Computed values

Crystal & Symmetry & Case & Theory & Result \\
\hline
monoclinic Pd$_{3}$NiGe$_{4}$ & Pm & at a pressure of 7.5 GPa & DFT-PBEsol & lattice constant a 5.550 Å; lattice constant b 3.486 Å; lattice constant c 6.000 Å; density 9.562 g/cm³; mean distance to the nearest neighbour 2.410 Å; shortest distance from Ge to its first shell of neighbours 2.381 Å \\
orthorhombic PbHfCSn & Pmm2 & constrained to the PbVCSn lattice & DFT (LDA) & density of states within about 0.2 eV of the Fermi level 0.504 states/eV per atom \\
HfZrSi2O8 & Amm2 & at 3 GPa & HSE06@PBE & theoretical smallest direct gap 4.719 eV \\
trigonal Ga$_{2}$Al$_{3}$BN$_{6}$ & P3m1 & - & PET-OMAD-S (machine-learned potential) & bulk modulus 204 GPa \\